Simulation summary

Task: estimate the HSE06+D3(BJ) result for Br₄Se₄TiZr [C2] (in the ZrTiS₄Br₄ lattice).
Answer: computed band gap 1.70 eV

Task: estimate the PET-OMat-S (machine-learned potential) result for MoNi3 [Pmmm].
Answer: GH 93.94 GPa, Young's modulus (Voigt–Reuss–Hill average) 245.8 GPa, Poisson's ratio (Voigt–Reuss–Hill average) 0.308, speed of sound (longitudinal, polycrystalline) 5.980 km s⁻¹, aggregate shear-wave velocity VS 3.149 km s⁻¹ and Debye temperature (elastic) 458.9 K